Simulation summary

## In2GaAs2Sb (space group P-3m1), (10-10)-oriented surface, film thickness 13.6 Å
HSE results
calculated band gap: 0.00 eV